DFT results

With LDA, we obtain for the (101) surface of hafnium germanate (I4$_{1}$/a) (13.2 Å film) an electron affinity χ of 3.08 eV.